{"formula": "AgP2", "sg": "P21/c", "xc": "HSE06", "calculated minimum direct energy gap [eV]": 1.358}
{"formula": "GaPbCsCl6", "sg": "P312", "case": "using the CsPbInCl6 cell parameters", "xc": "HSE06", "calculated minimum direct energy gap [eV]": 4.864}